Simulation summary

formula	symmetry	functional	result
K2ScRuO6	Fm-3m	LDA	electronic density of states near the Fermi level (within about 0.2 eV) 0.332 states/eV per atom
AgAl<sub>3</sub>	#47	PBEsol	mean atomic volume 16 A^3/atom